Task: estimate the r2SCAN+rVV10 result for a surface O atom (bonded to 2 Al, and to Si of the adsorbate; 0.1 Å above the adsorbate-free surface's top heavy atom; one of 2 alike) beside the adsorbed product of the step O-H* + O-SiMe2(NMe2)* → (O)2SiMe2* + HNMe2 (earlier: SiMe2(NMe2)2 binds at O-H and loses NMe2 as HNMe2) on hydroxylated α-Al2O3 (0001) facet with bridge-bonded OH at a surface concentration of 15.3/nm² (adsorbed at a surface density of 0.73 × 10¹⁴ per cm²) (remark: the product may have lower forms).
Answer: shortest bond length O-Al 1.81 Å, longest bond length O-Al 2.03 Å and bond length O-Si (to the adsorbate) 1.64 Å